Computed values

PBE predicts that a slab cut parallel to the (0001) plane of SiO2 (roughly 7 angstroms thick) has an ionization potential of 8.42 eV.
PBEsol predicts that the (001) surface of KNiS2 in C2/c, No. 15 (slab thickness = 10.2 Å) (remark: doubtful: it includes the strain energy of another functional's geometry) has an E_surf of 0.50 J/m².
rSCAN gives Al substituting for Ge (site 1 of 2) in R8 Ge in R-3 (1 in 32) (remark: doubtful: it includes the strain energy of another functional's geometry) a substitutional energy of 0.16 eV.
r2SCAN+D3(BJ) gives Se substituting for Te (site 2 of 3) in Pt4Te7S in P3 (1 in 21) a substitutional energy of 0.12 eV.
PET-OMat-S (machine-learned potential) predicts that Mo3Al3Si2Ge in C2 has a GH of 101.2 GPa, a Young's modulus (Voigt–Reuss–Hill average) of 252.2 GPa, a highest zone-center phonon frequency of the computed cell of 393.0 cm⁻¹, an energy of mixing ΔE_mix (reference states: MoAlGe and MoAlSi, both in space group P3212) of 2.609 meV/atom, a Hill-averaged Poisson ratio of 0.246 and a speed of sound (longitudinal, polycrystalline) of 6.928 km s⁻¹.
r2SCAN gives the (110) surface of Ca3CdO4 in P4/mmm, No. 123 (slab thickness = 9.5 Å) an ionization potential of 4.26 eV.
vdW-DF-C09 gives the (001) surface of Ni2Cu3 in Immm (18.6 Å film) a work function of 4.77 eV.
LDA predicts that the (110) surface of B19 MgCd (slab thickness = 8.2 Å) has a work function of 4.01 eV.
PET-MAD-S 1.6 (machine-learned potential) gives the (0001) surface of hexagonal WSi2 (slab thickness = 4.4 Å) an E_surf of 2.13 J/m².
PBEsol gives a neutral N vacancy (site 3 of 4) in InGa5N6 in R3 (24-atom cell) (remark: doubtful: the moment doesn't fit the electron count, so bands are partly filled on this k-mesh) a total spin magnetic moment of the cell of 0.506 μB and a largest local magnetic moment (spin contribution) of 0.056 μB.
AM05 gives an isolated sheet of HfZrS2Te2 an electronic DOS in a window of about ±0.4 eV centered on the Fermi energy of 0.172 states/eV per atom.
LDA gives vacancy-ordered double perovskite Cs2ZrI6 (remark: doubtful: it includes the strain energy of another functional's geometry) an E_f of -1.59 eV atom⁻¹.
PBEsol predicts that the (100) surface of Y2Sc3N5 in C2/m, No. 12 (slab thickness = 14.2 Å) has an E_surf of 2.85 J/m².
PBE predicts that Sr2HfZrS4O2 in C2/m, No. 12 (remark: doubtful) has a direction-averaged hole mass mh (harmonic mean) of 0.710 m₀.
PBEsol predicts that the (110) surface of NiCu2Al in F-43m, No. 216 (slab thickness = 10.1 Å) has a theoretical VBM–CBM gap of 0.00 eV.
PBE+D3(BJ) predicts that MoNbS4 in P-6m2 has an electronic DOS in a window of about ±0.4 eV centered on the Fermi energy of 0.364 states/eV per atom.